DFT results

Within r2SCAN meta-GGA, Rb3Pb4F12 (Im-3) is found to have a D(EF) with spin-orbit interaction of 0.16 per eV per atom.